Computed values

r²SCAN gives an O dangling bond (single Si back-bond) near SiO2 on Si(001), model no. 2 (3.8 Å from interface 2 on the amorphous SiO2 side, EF at the valence-band top of Si, relative to molecular H2) (remark: one site in one model; its depth differs with its charge; not checked against measurements) a formation energy relative to the H-passivated site (q = -1) of 2.43 eV.